1. gallium monoselenide (F-43m): DFT (PBEsol) heat of formation -0.16 eV/atom [experimental value: GaSe (phase not stated): formation enthalpy = -161.2 kJ/mol]
2. double perovskite strontium aluminum niobate: RPA@r2SCAN heat of formation -3.29 eV/atom